{"compound": "trigonal Li3Ag3Cl5Br", "space_group": "P3m1", "system": "neutral missing Ag atom (site 2 of 3), 36 atoms per supercell", "method": "PBE+D3", "total spin moment per cell [μ_B]": 0.999, "maximum local spin moment [μ_B]": 0.095}